Calculated properties

Q: What does rev-vdW-DF2//r²SCAN+rVV10 give for the reaction [C2H3O2]* + Ta(NMe2)5 → NMe2* + [C2H3O2]Ta(NMe2)4 (Ta(NMe2)5 = pentakis(dimethylamido)tantalum) at a full inhibitor layer of acetic acid (bound by AcOH + OH* → C2H3O2* + H2O; 3.4 per nm²), less one molecule per cell, on a-SiO₂ (4.1 OH/nm²) (1.45 nm² supercell) (remark: not checked against measurements; one patch of a glass that a learned potential made; the slab has a lower form)?
A: The energy of the adsorbed products relative to the separated reactants is -0.75 eV.

Task: estimate the RPBE//rev-vdW-DF2 result for the reaction CH3C(CH3)OH* → CH3C(CH2)OH* + H* on Mo(110) (remark: not checked against measurements).
Answer: reaction energy relative to isolated adsorbed species, without coadsorbate interactions -0.77 eV

Q: What does r²SCAN+rVV10 give for the reaction O-H* + HfCp2Cl2 → O-Hf(C5H5)Cl2* + CpH (HfCp2Cl2 = dichlorobis(cyclopentadienyl)hafnium) on model native oxide of W: a-WO₃, 4.1 OH nm⁻² (1.46 nm² supercell) (remark: not checked against measurements; one patch of a glass that a learned potential made)?
A: The energy of the adsorbed products relative to the separated reactants is -0.67 eV, the net reaction energy with reactants and products at infinite separation is -0.23 eV and the ΔE_des (gaseous product) is 0.44 eV.

Q: What does RPBE//rev-vdW-DF2 give for the dissociation step *CHNH₂ → *NH₂ + *CH on the (101̄1) facet of Ru (remark: not checked against measurements)?
A: The reaction energy relative to isolated adsorbed species, without coadsorbate interactions is -1.20 eV.

Q: What does rev-vdW-DF2 give for SiHOC(CH₃)(CHC(CH₃)(O))(ads) → SiOC(CH₃)(CHC(CH₃)(O))(ads) + H(ads) on Co(0001) (remark: not checked against measurements)?
A: The reaction energy relative to isolated adsorbed species, without coadsorbate interactions is 0.01 eV.

Task: estimate the HSE06-D3(BJ)//r²SCAN+rVV10 result for the reaction C4H12NOSi* + H* → C4H13NOSi at a full inhibitor layer of bis(dimethylamino)dimethylsilane (bound by SiMe2(NMe2)2 + H* → SiC4H12N* + C2H7N; 1.4 per nm²) on model native oxide of Cu: Cu₂O(100), bridging OH coverage 5.6 per nm² (1.43 nm² supercell) (remark: r2SCAN+rVV10 missed its lab check on layers' densities and losses; its electronic state is in doubt).
Answer: ΔE_r (gaseous product desorbed) 4.46 eV and ΔE_des (gaseous product) 1.97 eV

Task: estimate the optB88-vdW//rev-vdW-DF2 result for the dissociation step *CH₃CO → *CH₃ + *CO on the (111) facet of Rh (remark: not checked against measurements).
Answer: reaction energy relative to isolated adsorbed species, without coadsorbate interactions -0.30 eV

Task: estimate the RPBE//rev-vdW-DF2 result for *CCO → *C2 + *O over W(110) (remark: not checked against measurements).
Answer: reaction energy relative to isolated adsorbed species, without coadsorbate interactions -2.12 eV

Q: What does rev-vdW-DF2//r²SCAN+rVV10 give for the reaction [C4H7O]* + Ru(tmm)(CO)3 → [C4H7O]Ru(tmm)(CO)2* + CO (Ru(tmm)(CO)3 = tricarbonyl(trimethylenemethane)ruthenium) at a full inhibitor layer of butanal (bound by butanal → C4H7O* + ½ H2; 5.6 per nm²) on bare TiN(100) slab (1.78 nm² supercell) (remark: not checked against measurements)?
A: The energy of the adsorbed products relative to the separated reactants is 2.47 eV.

Task: estimate the optB88-vdW//r²SCAN+rVV10 result for the reaction MoCl5 → MoCl4* + Cl* at a full inhibitor layer of (dimethylamino)trimethylsilane (bound by SiMe3(NMe2) → SiC5H14N* + ½ H2; 1.8 per nm²) on clean Pt(111) (1.67 nm² supercell) (remark: not checked against measurements; its electronic state is in doubt; the inhibitors move aside, over an unknown barrier).
Answer: energy of the adsorbed products relative to the separated reactants -1.69 eV

Q: What does optB88-vdW//r²SCAN+rVV10 give for the reaction N-H* + HfCp(NMe2)3 → N-Hf(C5H5)(NMe2)2* + HNMe2 (HfCp(NMe2)3 = (cyclopentadienyl)tris(dimethylamido)hafnium) at a full inhibitor layer of hexafluoroacetylacetone (enol) (bound by Hhfac + NH2* → C5HO2F6* + NH3; 1.7 per nm²) on non-crystalline Si₃N₄ with 4.3 surface NH₂ and 4.3 surface NH per square nanometer (1.16 nm² supercell) (remark: not checked against measurements; a spectator ligand has slipped on or left its metal; its edge-sharing tetrahedra may be unusually reactive; one patch of a glass that a learned potential made; the slab has a lower form)?
A: The energy of the adsorbed products relative to the separated reactants is 1.12 eV.

Q: What does RPBE//rev-vdW-DF2 give for the bond-breaking step that turns adsorbed HCO into adsorbed CO plus hydrogen adatom on Al/Co-terminated CoAl(110) (remark: not checked against measurements)?
A: The reaction energy relative to isolated adsorbed species, without coadsorbate interactions is -1.38 eV.

Q: What does RPBE//rev-vdW-DF2 give for CH₃C(CH)OH* → CH₃C(C)OH* + H* on Ru/Si-terminated RuSi(110) with the CsCl structure (remark: not checked against measurements)?
A: The reaction energy relative to isolated adsorbed species, without coadsorbate interactions is -0.12 eV.

Q: What does r²SCAN+rVV10//rev-vdW-DF2 give for the reaction Ir(C2H4)2(acac)* + O* → Ir(CH3C(O)CC(CH3)O)(C2H4)2* + OH* on Ir(211) (acac: acetylacetonate) (remark: this method puts whole depositions too far uphill)?
A: The reaction energy relative to isolated adsorbed species, without coadsorbate interactions is -1.44 eV.

Q: What does optB88-vdW//rev-vdW-DF2 give for the splitting of surface-bound SiCl₃ into surface-bound SiCl₂ and one chlorine adatom on the silicon/titanium-terminated (131) face of C54 TiSi₂ (a-axis shortest, c-axis longest) (remark: not checked against measurements)?
A: The reaction energy relative to isolated adsorbed species, without coadsorbate interactions is -1.16 eV.

Task: estimate the optB88-vdW//rev-vdW-DF2 result for the dissociation step *Si(CH₃)₂(CHCH₂) → *Si(CH₃)(CHCH₂) + *CH₃ on the (111) facet of Cu (remark: not checked against measurements).
Answer: reaction energy relative to isolated adsorbed species, without coadsorbate interactions 1.06 eV